Simulation summary

Formula & Space group & Theory & Result \\
\hline
Mg$_{2}$SbN & P2/m & r2SCAN & volume 17.6 Å³ per atom \\
Mg$_{3}$ZrNi$_{8}$Ga$_{3}$Ge & Pm$\bar{3}$m & r2SCAN & density 7.36 g/cm³; energy above competing phases 96 meV/atom; cohesive energy 4.11 eV/atom; states at Fermi level 0.50 per eV per atom \\
MgHgS$_{2}$ & P$\bar{4}$m2 & HSE06 & volume 24.2 Å³ per atom \\
Po$_{2}$Te$_{3}$ & R$\bar{3}$m & PBEsol & net moment 0.00 μB per atom \\